* perovskite SrZrO3 with 1 Ta for Zr and 1 N for O in 8 formula units, lowest arrangement found, stress-free, space group P1, pseudocubic axes a ≤ b ≤ c: LDA (remark: the same calculation in r2SCAN+rVV10 missed its lab check; the cell is polar, so this may be a frozen ferroelectric's response) frequency of the a-polarised soft phonon 211 cm-1, b-axis soft-mode frequency 196 cm-1, wavenumber of the soft transverse optical phonon polarised along c 215 cm-1, soft-mode fraction of the ionic dielectric constant along a 0.20, fraction of the b-axis ionic permittivity due to the soft mode 0.08, soft-mode fraction of the ionic dielectric constant along c 0.09